Compound  Case  Method  Remark  La 6s share of the extra electron's orbital in the relaxed anion [%]  La 5d share of the extra electron's orbital in the relaxed anion [%]  Share of the extra electron's orbital in the relaxed anion that lies outside the free atoms' occupied shells [%]  Root-mean-square radius of the extra electron's orbital in the relaxed anion [Å]
gaseous LaS  name: lanthanum monosulfide  ωB97M-V//ωB97X-D3(BJ)  -  83  6  10  2.8
gaseous La(iPr-fmd)2  name: bis(N,N'-diisopropylformamidinato)lanthanum  ωB97M-V//ωB97X-D3(BJ)  -  49  36  9  3.2
gaseous LaF2  name: lanthanum difluoride  ωB97M-V//ωB97X-D3(BJ)  the ion may have a lower form  75  11  13  2.9